Simulation summary

InGa2As3 (P3m1), neutral F interstitial, 24-atom cell | PBE | maximum displacement of a host atom from its unrelaxed position: 0.238 Å
LiBGeO4 (I-4), (100) surface, 11.4 Å film | PBE | mean nearest-neighbour (NN) spacing: 1.584 Å | height difference between the highest and lowest nuclei in the film: 10.46 Å | minimum nearest-neighbour distance: 1.449 Å